First-principles data

Crystal	Symmetry	Functional	Median energy of optical transitions [eV]
PbCdSnSe3	C2	DFT (r2SCAN)	2.788